HSE06 on r2SCAN+rVV10 geometries run on stack of α-In2Se3 (fourfold side down), α-In2Se3 (fourfold side down) and α-In2Se3 (fourfold side up) (bottom to top) in AbBcA BcCaB CbAaC stacking, stacking order: bottom → top, anions: uppercase (remark: not checked against measurements) finished: share of the conduction band minimum on layer 2 from the bottom = 7 %, share of the conduction band minimum on layer 3 from the bottom = 1 %
r2SCAN+rVV10 run on vertical heterostructure of bottom MoS2 (AbA), middle WS2 (BaB) and top WS2 (AcA) monolayers, stacking listed bottom to top, anions in uppercase, layers strained to a common in-plane lattice constant (remark: not checked against measurements) finished: share of the conduction band minimum on layer 2 from the bottom = 0.00 %, share of the conduction band minimum on layer 3 from the bottom = 0.00 %
HSE06 on r2SCAN+rVV10 geometries run on a 3-layer stack of MoS2 in AbA BcB AbA stacking, sites lettered from the bottom, anions in capitals (remark: not checked against measurements) finished: share of the conduction band minimum on layer 2 from the bottom = 0.00 %, share of the conduction band minimum on layer 3 from the bottom = 50 %
HSE06 on r2SCAN+rVV10 geometries run on a 3-layer stack of MoSe2 in AbA BcB CaC stacking, sites lettered from the bottom, anions in capitals (remark: not checked against measurements) finished: share of the conduction band minimum on layer 2 from the bottom = 0.00 %, share of the conduction band minimum on layer 3 from the bottom = 0.00 %